formula  space group  system  theory  remark  ¹⁹⁵Pt dipolar hyperfine constant A_dip (A∥ = A_iso + 2A_dip) [MHz]
Si  -  complex formed by Te at a substitutional site and Pt at a substitutional site (Te_{Si}–Pt_{Si}), charge +1, spin 1/2, about Cs symmetry, nucleus: Pt with 3 Si at 2.32 to 2.33 Å and 1 Te at 2.59 Å, part of the defect and with the most spin  r²SCAN on HSE06 geometries  transition-metal guests' couplings missed their lab check; the orbital term is left out, and may be large; in a test radical the isotropic part was over 25% off the all-electron value  273
rutile TiO2  P4_2/mnm  substitutional Pt on the Ti site (Pt_{Ti}), charge +1, spin 1/2, about C1 symmetry, nucleus: Pt with 6 O at 1.90 to 1.99 Å, part of the defect, 1.9 Å from the atom with the most spin  r²SCAN on HSE06 geometries  transition-metal guests' couplings missed their lab check; the orbital term is left out, and may be large; in a test radical the isotropic part was over 25% off the all-electron value  -135